First-principles data

Compound & System & Theory & Remark & Result \\
\hline
free-standing (110) slab of monoclinic (P21/c) ZrO$_{2}$ with 8 cation layers & each surface carrying 3 added HF per 39 Å² & r2SCAN+rVV10 & not checked against measurements & γ$_{surf}$ (mean of both faces, relative to the crystal and free HF at 0 K) -0.88 J/m²; total energy referenced to the bulk monoclinic (P21/c) crystal and isolated HF molecules at T = 0 K -264.6 meV per cation; adsorption energy per HF relative to the bare film (negative if favorable) -2.078 eV \\
a free-standing (110) film of 8 cation layers cut from monoclinic (P21/c) HfO2 & bare & r2SCAN+rVV10 & not checked against measurements & γ$_{surf}$ (mean of both faces) 1.90 J/m²; E$_{rel}$ (reference: bulk monoclinic P21/c) 561.5 meV per cation; magnitude of the vacuum-level offset between the two faces 0.00 eV \\
isolated slab with 12 metal-atom layers built from bulk ferroelectric Pca21 Hf$_{0.5}$Zr$_{0.5}$O$_{2}$ in the (001) orientation & spontaneous polarization along c, Hf and Zr on alternating atomic planes, 1 F⁻ per 26 Å² added at the positive surface with an equal number of O exchanged for F at the negative one & one-shot HSE06 on r2SCAN+rVV10 orbitals and geometries & not checked against measurements & γ$_{surf}$ (mean of both faces, relative to the crystal and free HF and H2O at 0 K) 1.01 J/m²; energy measured from bulk monoclinic (P21/c) and reservoirs of free HF and H$_{2}$O at 0 K 206.3 meV per cation; relative energy of the parent bulk polymorph, referenced to bulk monoclinic P21/c 66.7 meV per cation \\